Simulation summary

formula  symmetry  method  static dielectric constant  experiment
KErO2  R-3m  r2SCAN  13.1  -
Mg2MnN3  Cmc21  r2SCAN and HSE06  13.0  -
alpha-CsHF2  I4/mcm  r2SCAN  7.0  -
GaAlSb2  P-4m2  r2SCAN and r2SCAN+rVV10  13.6  -
BaPt4As6  C2/c, #15  r2SCAN  24.8  -
Ta2O5  Cmcm  r2SCAN  14.8  Ta2O5 (phase not stated): static permittivity = 27 (293 K)
Sr2Ga2O5  Pbca, #61  r2SCAN  11.2  -
NaAs  P2_12_12_1, #19  r2SCAN  13.9  -
double perovskite Sm2MgIrO6  -  PBEsol+U  18.0  -
MoO3  Cmcm, #63  r2SCAN  56.4  MoO3 (phase not stated): static permittivity = 12 (77 K, at 10 kHz)
Y3Au3Sb4  I-43d, #220  r2SCAN  30.8  -
CaMoO4  I4_1/amd, #141  r2SCAN  8.2  CaMoO4 (I41/a): static permittivity = 9.5 (ceramic, microwave frequency, sintered with Y2O3-Li2O aid)
Na2BeF4  P2_1/c, #14  r2SCAN  4.5  -
K2SiO2(NH2)2  P2_1/c, #14  r2SCAN  6.9  -
FeTa2S6  Cm, #8  r2SCAN and r2SCAN+rVV10  14.3  -
Ba2Ca2SbAsO  I4mm, #107  r2SCAN and r2SCAN+rVV10  19.9  -